Computed values

La3Rh2 (space group No. 148) / GGA-PBEsol / density of electronic states g(E) within roughly 0.4 eV on either side of the Fermi level 0.804 states/eV per atom
WZrS2Te2 (space group No. 6) / r2SCAN+rVV10 / density of electronic states g(E) within roughly 0.4 eV on either side of the Fermi level 0.283 states/eV per atom
Ba3TaTi2O9 (space group No. 123), +1.12% shear, axes [100] and [001] / GGA-PBE (remark: doubtful) / density of electronic states g(E) within roughly 0.4 eV on either side of the Fermi level 0.196 states/eV per atom
SnZrGe2Se8 (space group No. 25), pressurized to 8 GPa / DFT-LDA / density of electronic states g(E) within roughly 0.4 eV on either side of the Fermi level 0.417 states/eV per atom
Sc2CuGa8 (space group No. 123), using the Lu2CuGa8 cell parameters / GGA-PBEsol / density of electronic states g(E) within roughly 0.4 eV on either side of the Fermi level 0.392 states/eV per atom
Ti2TaNbSi8 (space group No. 6) / r2SCAN meta-GGA / density of electronic states g(E) within roughly 0.4 eV on either side of the Fermi level 0.374 states/eV per atom
yttrium tetraboride (space group No. 127) / r2SCAN meta-GGA / density of electronic states g(E) within roughly 0.4 eV on either side of the Fermi level 0.105 states/eV per atom
Sn2S3Se (space group No. 187), using the W2S3Se cell parameters / PBE+D3(BJ) / density of electronic states g(E) within roughly 0.4 eV on either side of the Fermi level 0.450 states/eV per atom